a mean-field microkinetic model on RPBE//rev-vdW-DF2 (worse than guessing on published processes) gives thermal ALD of Ru on Ru(10-15) from Ru(PhEt)(chd), then HCOOH (doses: 10 Pa for 2 s then 100 Pa for 10 s, with 5 s purges, PhEt: ethylbenzene, chd: 1,3-cyclohexadiene) (remark: this model missed its lab check; every site acts as a step edge in the model; the precursor already loosens a ligand as it lands; the model has no sink for the precursor's carbon, so any that stays limits growth; self-limited growth) a net growth per cycle (GPC) of Ru at 200 °C of 2.0 atoms/nm².